Simulation summary

crystal; symmetry; case; method; remark; result
m-ZrO2; -; Cd_Zr defect, net charge 0 e; DFT (r2SCAN); such values missed their lab check, which had only other elements; Zr 3d EB(defective) − EB(pristine) in the initial-state picture for an atom 5.4 Å from the defect centre 0.21 eV
ordered Hf0.5Zr0.5O2; No. 7; Ti_Hf defect, polar orthorhombic, layer-by-layer Hf/Zr ordering on (001), defect charge 0; DFT (r2SCAN); such values missed their lab check, which had only other elements; "mean initial-state Zr 3d binding energy shift of 2 atoms at 3.4 Å from the defect centre, relative to the pristine crystal 0.00 eV; mean initial-state Zr 3d binding energy shift of 2 atoms at 3.5 Å from the defect centre, relative to the pristine crystal -0.04 eV; Hf 4f EB(defective) − EB(pristine) in the initial-state picture for an atom 3.5 Å from the defect centre 0.00 eV; Hf 4f EB(defective) − EB(pristine) in the initial-state picture for an atom 3.6 Å from the defect centre -0.12 eV; Zr 3d EB(defective) − EB(pristine) in the initial-state picture for an atom 3.7 Å from the defect centre 0.09 eV; Zr 3d EB(defective) − EB(pristine) in the initial-state picture for an atom 4.0 Å from the defect centre -0.09 eV"